Calculated properties

According to GGA-PBEsol, Ba3Hg10In in Immm (r2SCAN-relaxed structure, a < b < c) has a ρλ along the a axis at constant λ of 23.3 ×10⁻¹⁶ Ω m², a ρ₀λ product along b (constant mean free path approximation) of 38.2 ×10⁻¹⁶ Ω m², a ρ₀λ product along c (constant mean free path approximation) of 26.7 ×10⁻¹⁶ Ω m² and a ρ·λ (constant-MFP model, with ρ taken as 3/Tr σ) of 28.1 ×10⁻¹⁶ Ω m².

At the r2SCAN-D4//ωB97X-D3(BJ) level, the gas-phase dissociation RuO2Br2 → RuO2Br + Br (remark: not checked against measurements) shows a bond cleavage energy at 0 K of 2.13 eV.

According to r2SCAN + T-matrix and Boltzmann transport, P on Ga's site in wurtzite GaN in P63mc (charge +2, no free-carrier scattering, averaged over directions) (remark: this method missed its lab check on dopants that give free carriers; the defect's scattering is probably a little low) has a defect concentration for a 10% reduction in lattice thermal conductivity at 300 K of 8.9e+18 cm⁻³ and a defect concentration for a 50% reduction in lattice thermal conductivity at 300 K of 2.2e+20 cm⁻³.

At the r2SCAN-D4//ωB97X-D3(BJ) level, gaseous WCpH2 (name: (cyclopentadienyl)dihydridotungsten) (remark: not checked against measurements; a ground state's spin is unsure) shows a vertical ionisation energy (VIE) of 7.40 eV, an adiabatic ionization energy of 6.73 eV, a vertical electron affinity of 0.83 eV and an adiabatic electron affinity Eea of 0.85 eV.

According to ωB97M-V/C-PCM//B3LYP-D4, Si-Si scission by HF(aq) (Si model cluster: Si(SiH3)F2-SiH3) (microsolvated by 3 extra waters, 1 mol/L etchant, associative route) (remark: this method missed its lab check) has a largest free energy barrier at 25 °C measured from the reactants or any preceding minimum of 81.4 kJ/mol and a per-bond log10 TST rate (rate in s⁻¹) for 1 M etchant at T = 25 °C of -1.5.

According to r2SCAN+rVV10, a single Au adatom on Ru(0001) (remark: this method missed its lab check on metal adatoms; the program warned about an electronic state) has an adsorption energy relative to the free atom (negative = bound) of -3.760 eV.

At the LAK on r2SCAN geometries level, 4H-SiC (space group P6₃mc) with 1.56% of the Si atoms replaced by P (7.6×10²⁰ cm⁻³) (dopants: neutral and periodic, site: quasi-cubic, neighbors: 4 C, lattice: undoped r2SCAN, site symmetry: 3m, SOC: off) (remark: not checked against measurements; another form is close in energy, and other methods may prefer it) shows a Fermi energy measured from the bottom of the conduction band of 0.264 eV.

At the r2SCAN meta-GGA level, an In atom (bonded to 6 O; 3.99 Å from the defect) at an O vacancy (charge 0; the missing O was bonded to 2 In and 2 Ga; nearest metals In at 2.0 Å, In at 2.0 Å, Ga at 2.1 Å, Ga at 2.5 Å and Ga at 3.1 Å) in non-crystalline In-Ga oxide of metal composition In:Ga = 1:5 (remark: such values missed their lab check, which had only other elements; a learned potential made the glass) shows a ¹¹⁵In NMR quadrupolar coupling parameter C_Q of -113 MHz and a quadrupolar asymmetry parameter ηQ of 0.44.

At the r2SCAN meta-GGA level, a Zn atom (bonded to 4 O at 1.93 to 2.01 Å) in amorphous InGaZnO4 with a low mass density of 5.53 g cm⁻³ (defect-free quenched configuration #4) (remark: such values missed their lab check; a learned potential made the glass) shows a ⁶⁷Zn quadrupolar coupling constant C_Q of -17.3 MHz and a quadrupolar asymmetry parameter ηQ of 0.79.

According to PBE0-D3(BJ)//ωB97X-D3(BJ), gaseous Rh(SiCl3)Cl2 (remark: a ground state's spin is unsure) has a ΔEST (triplet minus singlet) of -2.1 kJ/mol.

According to DD-PBE0, O-vacancy defect in a-In-Ga-Zn-O of metal composition In:Ga:Zn = 4:1:1 (atomic) (sample #4 (174 atoms), Fermi level at the CBM, relative to ½O2) (remark: a learned potential made the glass; not checked against measurements; corrected for the glass's own relaxation) has a sum of the lowest formation energy and the long-range migration barrier, charge +2 of 3.23 eV.

According to r2SCAN molecular dynamics, the recoil ejection of SiF from the surface of α-cristobalite SiO2(101) surface with 4.9 F atoms per nm² (COM kick to SiF along the outward normal, E_recoil = 24.24 eV, 3 Si-O bonds to slab, group's Si at depth 1.45 Å from topmost atom, A_cell = 1.63 nm², T = 0 K, one run) has a normal kinetic energy of SiF at 5.45 fs of 21.20 eV, a normal kinetic energy of SiF at 11.11 fs of 15.51 eV, a normal kinetic energy of SiF at 18.4 fs of 9.99 eV, a normal kinetic energy of SiF at 26.95 fs of 6.92 eV, a normal kinetic energy of SiF at 37.5 fs of 5.32 eV and a normal kinetic energy of SiF at 48.12 fs of 4.25 eV.